Crystal & Case & Method & Remark & Shift of the vacuum level by the adsorbate (relative to the adsorbate-free surface) [eV] \\
\hline
(OH + H)/Ge(100)-(2×1) (one pair per dimer, all OH on one side of the row) & reacted SiHCl3 (split into Cl3HOSi (with OH from the slab, with no bond to the surface) and H (on Ge)), coverage = 0.78/nm2 & r2SCAN on r2SCAN+rVV10 geometries & other products may be lower & 0.19 \\
aminated m-HfO2(001) with 3.8 bridging NH2/nm² and 3.8 bridging OH/nm² & intact adsorbed RuO4, coverage = 0.95/nm2 & r2SCAN on r2SCAN+rVV10 geometries & the surface is metastable, as it has a lower form & 0.18 \\
α-quartz SiO2(0001) with 9.7 geminal silanols per nm² & adsorbed atomic S, coverage 0.70 per nm² & r2SCAN on r2SCAN+rVV10 geometries & at best metastable, as a reacted form is lower & 0.37 \\
hydroxylated wurtzite ZnO(0001), with 5.6 bridging OH per nm² & intact adsorbed trisilylamine, coverage 0.92 per nm² & r2SCAN on r2SCAN+rVV10 geometries & the slab has an unscreened polarization field; at best metastable, as a reacted form is lower; a bond of the surface opens & 1.45 \\
hydroxylated alpha-phase Al2O3 (0001) with 15.3 × 10¹⁴ bridging OH groups per cm² & intact adsorbed LaCp3, coverage = 0.73/nm2 & r2SCAN on r2SCAN+rVV10 geometries & - & 0.69 \\
amorphous Si3N4 with 4.3 F and 4.3 NH per nm² & intact adsorbed NH3, coverage 0.86 per nm² & r2SCAN on r2SCAN+rVV10 geometries & one small patch, and a learned potential made the glass; the surface is metastable, as it has a lower form & -0.70 \\
(111) face of silicon in which each topmost atom carries one OH & intact adsorbed HfCl4, coverage = 0.87/nm2 & r2SCAN on r2SCAN+rVV10 geometries & an idealized termination & 1.35 \\
bare Cu2O(111) surface & intact adsorbed acetylacetone (enol), coverage = 0.81/nm2 & r2SCAN on r2SCAN+rVV10 geometries & another termination may be more stable; the surface is metastable, as it has a lower form; includes a rearrangement of the slab & -1.38 \\
bare 4H-polytype SiC(11-20) & reacted SiH4 (split into SiH3 (on C) and H (on Si)), coverage = 0.93/nm2 & r2SCAN on r2SCAN+rVV10 geometries & other products may be lower & -0.43 \\
bare GaAs(110) & adsorbed product of the step TiCl4 → TiCl3* + Cl*, coverage 0.74 per nm² & r2SCAN on r2SCAN+rVV10 geometries & the product may have lower forms & 0.17 \\